Within DD-r2SCAN, P at the Al position in wurtzite aluminum nitride (N↑ − N↓ equivalent to 1 μB at q = -1 and 0 μB at q = -2) (remark: one charge is never the lowest (negative U); such values missed their lab check) is found to have a vertical emission energy if radiative (electron capture at charge -1) of 0.56 eV, a vertical photoionization energy (electron release from charge -2) of 2.52 eV, a vertical emission energy if radiative (hole capture at charge -2) of 4.13 eV and a vertical photoionization energy (hole release from charge -1) of 6.09 eV.